DFT results

Task: estimate the rev-vdW-DF2 result for AlH2(CH3)(a) → AlH(CH3)(a) + H(a) on IrAl(110)-Al/Ir (remark: this method puts whole depositions too far uphill; a bond is so stretched that an adsorbate may be little more than its pieces).
Answer: reaction energy (each species adsorbed separately) -0.21 eV

Q: What does B2GP-PLYP-D3(BJ)//ωB97X-D3(BJ) give for the loss of NH3 from SiCl3(NH3) to give SiCl3 in the gas phase (remark: not checked against measurements)?
A: The bond dissociation energy at 0 K is 0.29 eV.

Task: estimate the r2SCAN with semicore states result for a Zn atom (bonded to 4 O at 1.95 to 2.00 Å) (the lower in coupling of 2 such) in a-In-Zn-O (cation ratio In:Zn = 1:5) (quenched structure 1, no defects) (remark: such values missed their lab check; a learned potential made the glass).
Answer: quadrupole coupling C_Q of ⁶⁷Zn 6.4 MHz

Task: estimate the PBE0-D3(BJ)//ωB97X-D3(BJ) result for the gas-phase ion-pair formation e⁻ + Zr(MeCp)2(OMe) → Zr(MeCp)(OMe)⁺ + MeCp⁻ + e⁻ (remark: not checked against measurements).
Answer: thermochemical threshold energy at 0 K 8.34 eV

Task: estimate the HSE06 ΔSCF on r2SCAN geometries result for F on O's site next to Si on Hf's site in monoclinic HfO2 (P21/c) (charge +1, on the O site with 3 Hf at 2.04 to 2.14 Å, atom: Hf with 6 O at 2.03 to 2.22 Å and 1 F at 2.12 Å, 2.1 Å from the defect) (remark: such values missed their lab check, which had only other elements; the frozen core may make Hf's shifts 10 to 20% too large).
Answer: core-level Hf 4f binding-energy shift (relative to the perfect crystal) 0.43 eV

Q: What does r2SCAN-D4//ωB97X-D3(BJ) give for electron-impact ion-pair formation from gas-phase CrO2Cl2 giving CrO2Cl⁺ and Cl⁻ (remark: not checked against measurements)?
A: The thermochemical threshold energy at 0 K is 10.18 eV.

Task: estimate the rev-vdW-DF2//r2SCAN+rVV10 result for the etch step (*N)2SiF2 + HF(g) + H2O(g) → (*N)SiF3 + *NH + H2O(g) (HF breaking the Si-N back bond, with H2O as the proton's relay; once the site has reacted with 1 HF) on non-crystalline Si3N4 with surface concentrations [NH2] = 4.3 nm⁻² and [NH] = 4.3 nm⁻² (at the Si atom initially bonded to two F (1.59, 1.61 Å) and two N (1.73, 1.75 Å), 1.73 Å bond cleaved, 1.16 nm² surface cell) (remark: not checked against measurements; a better way to the gas may need less; its edge-sharing tetrahedra may be unusually reactive; one patch of a glass that a learned potential made; one site of one small amorphous model; the surface is metastable, as it has a lower form).
Answer: desorption energy of the gaseous product 0.54 eV

Task: estimate the PBEsol on r2SCAN+rVV10 geometries result for an orthorhombic (Pca2_1) Hf0.5Zr0.5O2(001) ferroelectric capacitor with W(110) electrodes at zero bias (8 cation planes thick, ordered alloy, bcc W strained to fit the film, abrupt single-domain model, polarization counted from cubic fluorite, with 1/6 O removed for each outermost cation at its top interface, polarized toward the top interface) (remark: not checked against measurements).
Answer: out-of-plane electric field in the film (negative if it opposes the polarization) 0.7 MV/cm

Task: estimate the LAK + Boltzmann transport with a constant relaxation time result for Ba2Bi3 (Immm) (r2SCAN structure, axes a < b < c) (remark: the same calculation in r2SCAN missed its lab check on Hall coefficients for a constant mean free path; without dispersion, so weakly bound layers or chains may lie too far apart; a component's sign depends on the scattering that is assumed; so anisotropic that a polycrystal's value can lie far from the mean).
Answer: ordinary weak-field Hall coefficient at 295 K (negative if electron-like) (field along a) -1.10 ×10⁻¹⁰ m³/C, ordinary weak-field Hall coefficient at 295 K (negative if electron-like) (field along b) 14.6 ×10⁻¹⁰ m³/C, ordinary weak-field Hall coefficient at 295 K (negative if electron-like) (field along c) 5.28 ×10⁻¹⁰ m³/C and ordinary weak-field Hall coefficient at 295 K (negative if electron-like) (averaged over directions) 6.25 ×10⁻¹⁰ m³/C

Q: What does rev-vdW-DF2 on r2SCAN+rVV10 geometries give for one HCl molecule in a-SiCN:H (21 at.% H, Si46N32C26H28) (guest in the most stable position of one cell, its centre 1.6 Å from the nearest atom of the empty glass, nearest guest–host pair H–N at 1.92 Å) (remark: not checked against measurements; the glass is a bond-switching model; bonds of the glass change; for the intact gas, which may also react with the glass; counted from a lower form of the glass)?
A: The solution energy (from the free gas, negative if bound) is -0.64 eV.

Q: What does r2SCAN give for a complex of a Si monovacancy and the H interstitial (V_{Si}–H_{i}) in zinc-blende Si0.5Ge0.5 (No. 216) (an ordered alloy, charge 0, Cs symmetry, local vibrational mode: the highest of 3, mainly a stretch of Ge-H) (remark: a nearby empty level may soften the modes too much)?
A: The anharmonic fundamental wavenumber (along this mode alone) is 1943 cm-1, the anharmonic first-overtone wavenumber is 3762 cm-1, the anharmonic fundamental wavenumber (with D in place of H) is 1406 cm-1, the anharmonic H/D wavenumber ratio is 1.382 and the anharmonic change of the wavenumber (from the harmonic one) is -5.2 %.

Q: What does PBE0-D3(BJ)//ωB97X-D3(BJ) give for the gas-phase ligand exchange Cu(iPr-amd) + Al(CH3)3 → Cu(CH3) + Al(iPr-amd)(CH3)2 (iPr-amd: N,N'-diisopropylacetamidinate) (remark: not checked against measurements)?
A: The transition-state enthalpy at 298 K (relative to the separated reactants, singlet path, step 2 of 2) is -133.2 kJ/mol.

Task: estimate the transition-state theory on r2SCAN+rVV10 result for the reaction MoO2Cl2 → MoOCl2(H)* + O* (in which the surface's Si-Si bond parts, with what it took from the surface in brackets) on Si(100)-(2×1) surface with one OH and one H per dimer and all OH groups aligned on one side of the row (1.18 nm² slab cell, gas phase at 10 Pa) (remark: this method missed its lab check on sticking probabilities; with estimated vibrations).
Answer: log10 of the prefactor of the reaction from the adsorbed state in s⁻¹ (250 °C) 12.9 and log10 of the rate constant of the reaction from the adsorbed state in s⁻¹ (250 °C) 2.0

Q: What does r2SCAN give for Ga-doped zinc-blende Al0.75Sc0.25N (8.33% of cations replaced) (no applied stress, one SQS realization with cell contents Al32Sc12Ga4N48)?
A: The lattice constant a is 4.506 Å.

Task: estimate the r2SCAN result for Mo migration by the vacancy mechanism in ZrB2 (P6/mmm) (on Zr's site, paired with a vacancy of Zr).
Answer: Bader charge of Mo (in the lowest state) 0.91 e, magnetic moment of Mo (in the lowest state) 0.0 μB, relaxation volume (in the lowest state) -9.6 Å³, shortest Mo-B distance (in the lowest state) 2.51 Å and shortest Mo-Zr distance (in the lowest state) 3.15 Å

Q: What does HSE06 on r2SCAN geometries give for a Zn atom (bonded to 4 O; 3.83 Å from the defect) at an O vacancy (charge +2; the missing O was bonded to 1 In, 1 Ga and 2 Zn; nearest metals Zn at 2.6 Å, Zn at 2.9 Å, Ga at 3.1 Å, In at 3.1 Å and In at 3.4 Å) in amorphous mixed oxide of indium, gallium and zinc in the atomic proportions 3:1:2 (remark: such values missed their lab check; a learned potential made the glass; includes a lasting rearrangement of the glass)?
A: The quadrupole coupling C_Q of ⁶⁷Zn is -16.2 MHz.